First-principles data

RuAl2 (space group Fddd), (010) surface, 8.0 Å film
functional: HSE03
remark: doubtful: it includes the strain energy of another functional's geometry
specific surface energy: 2.65 J m⁻²

CdZn4S3Te2 (space group Imm2), (0 1 0)-oriented surface, 6.1 Å thick layer
functional: r2SCAN+D3(BJ)
remark: doubtful: it includes the strain energy of another functional's geometry
specific surface energy: 0.55 J m⁻²

WRu12 (space group Im-3), (0 0 1)-oriented surface, 3.6 Å thick layer
functional: PBEsol
specific surface energy: 2.98 J m⁻²

FeF2 (space group Pbcn), (0 1 0)-oriented surface, 11.5 Å thick layer
functional: BEEF-vdW
remark: not the ground state; doubtful: it includes the strain energy of another functional's geometry
specific surface energy: 0.72 J m⁻²

Zr2O (space group P42/mnm), (0 0 1)-oriented surface, 8.1 Å thick layer
functional: LDA
remark: doubtful: it includes the strain energy of another functional's geometry
specific surface energy: 2.08 J m⁻²

Pd2NiTe6 (space group P-31m), (10-10)-oriented surface, 17.9 Å thick layer
functional: PET-OMat-S (machine-learned potential)
specific surface energy: 0.52 J m⁻²

Nb5V (space group C2/m), (0 1 0)-oriented surface, 20.4 Å thick layer
functional: r²SCAN
remark: doubtful: it includes the strain energy of another functional's geometry
specific surface energy: 2.11 J m⁻²

CaLa2ZrO6 (space group R-3), (10-10)-oriented surface, 5.2 Å thick layer
functional: r2SCAN+D3(BJ)-ATM
remark: doubtful: it includes the strain energy of another functional's geometry
specific surface energy: 1.29 J m⁻²